First-principles data

Formula & Symmetry & Case & Theory & Result \\
\hline
tetragonal YFeGe (yttrium iron germanide) & I4/mmm, tetragonal & (100) face, 6.0-Å-thick slab & DFT (PBEsol) & mean distance to the closest neighbouring atom 2.532 Å; extent of the slab's atomic coordinates along the surface normal 4.233 Å; shortest interatomic contact 2.316 Å \\
monoclinic Sn2PtS6 (tin platinum sulfide) & C2/m, monoclinic & two-dimensional crystal, 1-layer & HSE06+D3 & mean distance to the closest neighbouring atom 2.450 Å; thickness between the outermost atoms 2.957 Å; lattice parameter along the a axis 3.605 Å; cell parameter along the b axis 18.62 Å \\
Sc2Ni6Si & P-3m1 & (0001) surface, 10.6 Å film & r2SCAN meta-GGA & mean distance to the closest neighbouring atom 2.348 Å; extent of the slab's atomic coordinates along the surface normal 8.655 Å; shortest interatomic contact 2.253 Å \\
rhombohedral CdHg3S2Te2 & R3m, rhombohedral & (11-20) face, 6.6-Å-thick slab & r2SCAN meta-GGA & mean distance to the closest neighbouring atom 2.619 Å; extent of the slab's atomic coordinates along the surface normal 5.175 Å; shortest interatomic contact 2.473 Å \\
monoclinic Sc2W2C3 (scandium tungsten carbide) & C2/m, monoclinic & (001) face, 15.5-Å-thick slab & r2SCAN meta-GGA & mean distance to the closest neighbouring atom 2.097 Å; extent of the slab's atomic coordinates along the surface normal 13.63 Å; shortest interatomic contact 1.916 Å \\
trigonal Be2HgZnTe4 (beryllium mercury zinc telluride) & P3m1, trigonal & (11-20) face, 6.3-Å-thick slab & HSE06 hybrid DFT & mean distance to the closest neighbouring atom 2.495 Å; extent of the slab's atomic coordinates along the surface normal 5.120 Å; shortest interatomic contact 2.358 Å \\
tetragonal MoCo8 intermetallic & I4/mmm, tetragonal & (110) face, 15.8-Å-thick slab & DFT (PBEsol) & mean distance to the closest neighbouring atom 2.404 Å; extent of the slab's atomic coordinates along the surface normal 13.99 Å; shortest interatomic contact 2.363 Å \\
MoPt2 & Immm & (110) surface, 9.0 Å film & r2SCAN meta-GGA & mean distance to the closest neighbouring atom 2.639 Å; extent of the slab's atomic coordinates along the surface normal 6.792 Å; shortest interatomic contact 2.526 Å \\